{"formula": "Nb at the Rh(111)/α-quartz SiO2(0001) coincidence interface with O-terminated SiO2", "case": "interfacial solute density of one atom per 0.81 nm², 13:4 surface cells in coincidence at 13.9°, SiO2 side strained by -1.5% and -1.5%", "xc": "RPBE", "remark": "not checked against measurements; an idealized interface, with no sites tried inside the SiO2; may depend strongly on the coverage", "min E_seg vs. substitutional solute in bulk Rh (E_seg < 0: segregation favored) [eV]": -2.41}